{"compound": "hexagonal Cr2P3W", "space_group": "P-6m2", "system": "(11-20) slab, slab thickness = 6.2 Å", "method": "r2SCAN", "remark": "doubtful", "theoretical E_gap [eV]": 0.00}
{"compound": "1T-NbSe2", "system": "Nb-site Bi (BiNb), Bi doping level: 11.1%", "method": "optB88-vdW", "remark": "doubtful: a reported test of magnetic order or of stability may not show what is said of it", "DOS within ~0.4 eV of EF [states/eV per atom]": 0.443}
{"compound": "monoclinic ordered W0.25Mo0.75S2", "space_group": "Cm", "method": "PBE+D3(BJ)", "enthalpy of formation [eV atom⁻¹]": -1.01}
{"compound": "InGa4Sb5", "space_group": "Cm", "method": "PBEsol", "theoretical occupied-unoccupied gap [eV]": 0.018}
{"compound": "orthorhombic Al2Cl4CrMnO4", "space_group": "Fmm2", "method": "HSE06", "max. atomic spin moment ms [μB]": 3.373}
{"compound": "rhombohedral B2NP", "space_group": "R3m", "method": "LDA", "average ε∞": 7.672, "n∞ (orientational average)": 2.770}
{"compound": "B1 AgBr", "method": "PET-OMAD-S (machine-learned potential)", "longitudinal acoustic velocity (polycrystalline average) [km/s]": 3.044, "transverse acoustic velocity vT in polycrystalline form [km/s]": 1.172, "θD from elastic constants [K]": 139.4, "experiment": "longitudinal speed of sound = 2.9 km/s, Debye temperature = 144 K (298 K, calorimetric, room temperature fit)"}
{"compound": "Zr3CN", "space_group": "R3c", "method": "PBE", "volume [Å^3/atom]": 15.0}
{"compound": "rutile HfO2", "system": "(100) slab, slab thickness = 9.7 Å", "method": "MACE-MPA-0 (machine-learned potential)", "surface energy per unit area [J/m²]": 1.12}
{"compound": "triclinic Bi3SSbTe5", "space_group": "P1", "system": "neutral Bi vacancy (VBi) (site 3 of 3), supercell size: 30 atoms", "method": "PBE+D3(BJ)", "mean outward relaxation of the nearest neighbours around the defect [Å]": -0.007, "maximum atomic displacement in the host lattice [Å]": 0.308}
{"compound": "rhombohedral Ge2PbSi", "space_group": "R3m", "system": "neutral Pb antisite on the Si site (PbSi), supercell size: 28 atoms", "method": "LDA", "DOS within ~0.4 eV of EF [states/eV per atom]": 0.162}
{"compound": "trigonal Li2Si3Zn", "space_group": "P3m1", "system": "(11-20) slab, slab thickness = 8.1 Å", "method": "PBE", "surface energy per unit area [J/m²]": 0.76}
{"compound": "monoclinic GeN2OSi", "space_group": "Cc", "system": "(010) slab, slab thickness = 8.6 Å", "method": "HSE06@PBE", "EA [eV]": 3.87}
{"compound": "NiCu3", "space_group": "Pmmm", "method": "PBE", "a-axis lattice constant [Å]": 2.545, "lattice parameter b [Å]": 3.572, "length of lattice vector c [Å]": 5.099, "calculated density [g/cc]": 8.934, "average nearest-neighbour interatomic distance [Å]": 2.523, "closest atom–atom distance [Å]": 2.511}
{"compound": "monoclinic Ge5Si7", "space_group": "Cm", "system": "neutral Ge vacancy (VGe) (site 5 of 5), supercell size: 36 atoms", "method": "PBEsol", "mean outward relaxation of the nearest neighbours around the defect [Å]": -0.607, "maximum atomic displacement in the host lattice [Å]": 2.043}
{"compound": "MoNi", "space_group": "P4/nmm", "system": "(110) surface, 11.1 Å film", "method": "PBE", "average nearest-neighbour interatomic distance [Å]": 2.507, "slab thickness d between the centres of the outermost atoms [Å]": 8.746, "closest atom–atom distance [Å]": 2.484}